Calculated properties

- Tl2CaSe2 (R-3m): HSE06 calculated bandgap energy 1.33 eV
- Sr<sub>2</sub>TiGeO<sub>6</sub> (P4/mmm): HSE06 calculated bandgap energy 3.36 eV
- LaMoO3 (R-3): r2SCAN+U calculated bandgap energy 3.22 eV
- Cs<sub>2</sub>CuCdInS<sub>4</sub> (Cc): r2SCAN calculated bandgap energy 1.70 eV